Calculated properties

1. Ag2FeSnS4 (Pm, No. 6): r2SCAN+rVV10 calculated minimum direct band gap 0.50 eV
2. Mg5Se4I2 (P-3m1, No. 164): HSE06 calculated minimum direct band gap 3.45 eV